tetragonal Ca2CdH6 [I4/mmm] by WC -> energy of formation -0.38 eV/atom